When D03 Fe3Si (100) covered by cubic TaIr3 (100), lattice match 2 is calculated with r²SCAN+rVV10, the interface separation energy is 6.36 J/m^2, the closest atomic contact across the interface is 2.59 Å and the ΔΦ (TaIr3 relative to Fe3Si) is 0.819 eV.
When Fm-3m MgO(100) on F-43m CdSe(100), fit 3 is calculated with r²SCAN+rVV10, the interface separation energy is 0.626 J/m^2, the closest atomic contact across the interface is 2.31 Å and the interface dipole potential step ΔV is -1.04 eV.